First-principles data

| Crystal | Space group | System | Functional | Remark | Result |
|---|---|---|---|---|---|
| reaction 3/2 NiAl(s) + Ni(CH2CHCH2)2(g) → 1/2 Ni5Al3(s) + 7/2 C(s) + 5/2 CH4(g) | - | - | RPBE//rev-vdW-DF2 | this method missed its lab check, putting depositions too far uphill | electronic reaction energy -3.55 eV; reaction free energy with each gas at 1 bar (200 °C) -4.29 eV; reaction free energy with each gas at 1 bar (300 °C) -4.43 eV; reaction free energy with each gas at 1 bar (400 °C) -4.57 eV |
| rhombohedral perovskite lanthanum aluminum oxide | - | Mg_Al center, in its lowest form at each charge | HSEsol | rough, as the host's stress is far from linear; the supercell may bias an open shell's anisotropy; not checked against measurements | lowest principal value of the elastic dipole (positive if it expands the crystal) (charge +1, Fermi level at the valence band top) 3.0 eV; middle principal value of the elastic dipole (positive if it expands the crystal) (charge +1, Fermi level at the valence band top) 11.0 eV; highest principal value of the elastic dipole (positive if it expands the crystal) (charge +1, Fermi level at the valence band top) 17.5 eV |
| the fcc Cu(111) / 11 atomic planes of Ta-terminated WC-type TaN(0001) / fcc Cu(111) junction | - | listed from the bottom up, matched at 4:3:4 surface cells, strained by up to 0.4%, each crystal's close-packed rows turned from the last one's by 30° then 30°, the two leads aligned | r2SCAN meta-GGA | an idealized interface | interlayer spacing (between the TaN and the upper Cu) 2.30 Å; shortest N-Cu distance (between the TaN and the upper Cu) 3.83 Å; shortest Ta-Cu distance (between the TaN and the upper Cu) 2.54 Å |
| Ni | Fm-3m | solute Au on the (111) surface, unreconstructed, with the A step (close-packed, with a square microfacet), on the vicinal (557) surface with terraces 12.0 Å wide, one Au per 7.3 Å of step, with Au as an adatom on the terrace, in an fcc hollow | DFT (PBEsol) | - | height above the unrelaxed terrace 1.99 Å; shortest Au-Ni distance 2.49 Å |
| splitting of adsorbed SiBr2I into adsorbed SiBr2 and one iodine adatom on the silicon-terminated (10-11) plane of hexagonal MoSi2 | - | - | harmonic transition-state theory on optB88-vdW//rev-vdW-DF2 | the same calculation in rev-vdW-DF2 missed its lab check on barriers; the surface itself rearranges | log10 of the forward rate constant in s⁻¹ (200 °C) 11.8; log10 of the forward rate constant in s⁻¹ (300 °C) 12.0; log10 of the forward rate constant in s⁻¹ (400 °C) 12.1; log10 of the backward rate constant in s⁻¹ (300 °C, per site at unit coverages) 4.9 |
| corundum (aluminium oxide) | - | Ba_Al center, charge -1, Ba relaxed off the site, no free-carrier scattering, 1e20 defects/cm³ | r2SCAN + T-matrix and Boltzmann transport | this method missed its lab check on dopants that give free carriers | mean phonon-defect scattering rate from the mass change alone (2 THz) 1.7 ns⁻¹; mean phonon-defect scattering rate from the mass change alone (3 THz) 18 ns⁻¹; mean phonon-defect scattering rate from the mass change alone (4 THz) 210 ns⁻¹; mean phonon-defect scattering rate from the mass change alone (6 THz) 120 ns⁻¹; mean phonon-defect scattering rate from the mass change alone (8 THz) 75 ns⁻¹; mean phonon-defect scattering rate from the mass change alone (12 THz) 43 ns⁻¹ |
| a-InGaZnO4 (cooling rate 270 K/ps) | - | In atom (bonded to 6 O at 2.05 to 2.54 Å), defect-free, quenched sample 4 | LAK on r2SCAN geometries | such values missed their lab check, which had only other elements; a learned potential made the glass | quadrupole coupling C_Q of ¹¹⁵In 130 MHz |
| gaseous SnF3(NHMe2) | - | name: (dimethylamine)trifluorotin | ωB97M-V//ωB97X-D3(BJ) | not checked against measurements | adiabatic electron affinity (the anion is in loosely held pieces) 3.37 eV |
| (101) surface of α-cristobalite SiO2 bearing 2.4 trimethylsiloxy and 2.4 OH groups per nm² | - | etch step (*O)Si(CH3)3 + HBr(g) → (*O)SiBr(CH3)2 + CH4(g) (HBr replacing CH3), 1.63 nm² cell | rev-vdW-DF2//r2SCAN+rVV10 | not checked against measurements | adsorption energy before reaction (negative if bound) -0.28 eV; reaction energy (from the separated reactants to the separated products) -1.05 eV; reaction energy (from the separated reactants to the separated products, at the best site found) -1.19 eV; reaction energy (from the separated reactants to the adsorbed products, before desorption) -1.22 eV; desorption energy of the gaseous product 0.17 eV |
| bare Co(0001) | - | S atom (in C6H5S; bonded to C, and to 2 Co of the surface) of reacted PhSH (split into C6H5S (on Co) and H (on Co)), coverage 1.19 per nm² | r2SCAN ΔSCF on r2SCAN+rVV10 geometries | not checked against measurements; other products may be lower | core-level S 2p3/2 binding-energy shift (relative to S bonded to H and C in gaseous PhSH, after adding the adsorbate-free surface's work function) -2.10 eV; initial-state part of the S 2p3/2 shift (relative to S bonded to H and C in gaseous PhSH, after adding the adsorbate-free surface's work function) 1.17 eV; final-state (screening) part of the S 2p3/2 shift (relative to S bonded to H and C in gaseous PhSH, after adding the adsorbate-free surface's work function) -3.27 eV |
| antiparallel bilayer SnS2 halfway between the AbC AcB and AbC BaC stackings | - | at +4% biaxial strain, sites lettered from the bottom, anions in capitals | HSE06-D3(BJ) on r2SCAN+rVV10 geometries | not checked against measurements; sensitive to the layer spacing, which this method didn't relax | energy relative to AbC AcB stacking 30.60 meV per unit cell |
| reaction Ru(EtCp)(dmpd)* + H* → Ru(dmpd)* + EtCpH* on Ru(10-15) | - | EtCpH: 1-ethylcyclopentadiene, dmpd: 2,4-dimethylpentadienyl | rev-vdW-DF2 | this method puts whole depositions too far uphill | reaction energy (each species adsorbed separately) -1.44 eV |
| elemental silicon | #194 | 1/3[1-100](0001) slip, in the glide set | LDA on r2SCAN geometries | not checked against measurements | unstable stacking fault energy (relaxed only along the normal) 1784 mJ/m²; fault energy after the whole slip (relaxed only along the normal) -26.9 mJ/m² |
| CH2F2 on clean NiAl(110) | - | coverage 1.08 per nm², intact | r2SCAN+rVV10 | this method missed its lab check | adsorption energy (negative if bound) -0.25 eV |
| gas-phase reaction GeH4 → GeH3 + H | - | - | PBE0-D3(BJ) | - | bond dissociation enthalpy at 298 K 341.4 kJ/mol; reaction entropy at 298 K and 1 bar 127 J/(mol K) |
| isolated slab with 6 metal-atom layers built from bulk ferroelectric Pca21 HfO2 in the (100) orientation | - | polar axis c, with 2 NH3 taken up on each face per 25 Å² cell | r2SCAN+rVV10 | the same calculation in HSE06 missed its lab check; it may have no barrier to the lower form; sensitive to the arrangement of H; only metastable; the k-mesh can miss a band edge | ionisation energy (from the bulk band edge, mean of both faces) 4.73 eV |